An O atom (bonded to 2 In, 1 Ga and 1 Zn; 2.54 Å from the defect) at an O vacancy (charge +2; the missing O was bonded to 2 In, 1 Ga and 1 Zn; nearest metals Ga at 2.2 Å, Zn at 2.4 Å, In at 2.4 Å, In at 3.0 Å and Zn at 3.4 Å) in non-crystalline InGaZnO4 was studied in DFT (r2SCAN) (remark: not checked against measurements; a learned potential made the glass; without the cell's charged background, about 0.2 eV higher per unit of positive charge; with the core hole its sign may differ), where its O 1s binding energy shift without final-state effects, relative to the O average in the defect-free film equals 0.60 eV and its initial-state contribution to the O 1s binding energy shift, referenced to the same atom with no defect present equals 0.22 eV.